Calculated properties

Crystal & Theory & Remark & Substitutional Se energy relative to the most stable Se site there [eV] & ΔE(Se_Ag–V_Ag) vs. the lowest-energy Se configuration there [eV] & ΔE of the Se interstitial or interstitialcy vs. the most stable Se configuration there [eV] \\
\hline
Se grain boundary diffusion along the Σ9 (221)[11̄0] symmetric tilt boundary in fcc Ag & GGA-PBEsol & the same calculation in r2SCAN missed its lab check & 0.00 & 0.41 & 0.63 \\